Computed values

Crystal	Symmetry	Case	Method	Remark	Result
VSiC₂	#186	neutral silicon on the carbon site (next to 3 Si and 1 V), cell size N_atoms = 32	DFT-PBEsol	-	average DOS within approximately ±0.4 eV of the Fermi level 0.535 states/eV per atom
TaNbW2S8	-	sheet	GFN1-xTB (tight binding)	-	average DOS within approximately ±0.4 eV of the Fermi level 0.531 states/eV per atom
BaSrTiRuO₆	#99	-	DFT-PBE	-	average DOS within approximately ±0.4 eV of the Fermi level 0.348 states/eV per atom; spin polarisation in the vicinity of the Fermi level 5.30 %; largest on-site spin moment 0.488 μB
Sb₂Te₃	#71	bismuth replacing tellurium (site 2 of 4), Bi doping level: 16.7%	r2SCAN+rVV10	-	average DOS within approximately ±0.4 eV of the Fermi level 0.493 states/eV per atom
WSiC2	R3m	B substituting for Si, 1 in 7	DFT (r2SCAN)	-	average DOS within approximately ±0.4 eV of the Fermi level 0.313 states/eV per atom
ruthenium aluminum boride (RuAl₂B₆)	#166	-	DFT (r2SCAN)	-	average DOS within approximately ±0.4 eV of the Fermi level 0.394 states/eV per atom
HfZr2S2Se2Te2	C2	Ta substituting for Zr (site 1 of 2), 1 in 6	optB88-vdW	-	average DOS within approximately ±0.4 eV of the Fermi level 0.277 states/eV per atom
IrPt7	Cmmm	In substituting for Ir, 1 in 4	DFT-PBE	-	average DOS within approximately ±0.4 eV of the Fermi level 1.360 states/eV per atom
L21 NbRu₂Al	-	neutral ruthenium on the aluminum site, cell size N_atoms = 32	DFT (LDA)	-	average DOS within approximately ±0.4 eV of the Fermi level 0.346 states/eV per atom
ordered Al₀.₇₅In₀.₂₅	#139	-	DFT (r2SCAN)	-	average DOS within approximately ±0.4 eV of the Fermi level 0.424 states/eV per atom
tantalum niobium nitride (Ta₅NbN₆)	#8	-	DFT-PBE	doubtful	average DOS within approximately ±0.4 eV of the Fermi level 0.118 states/eV per atom
ordered SnS₁.₇₅Te₀.₂₅	#156	-	r2SCAN+D3(BJ)	-	average DOS within approximately ±0.4 eV of the Fermi level 0.123 states/eV per atom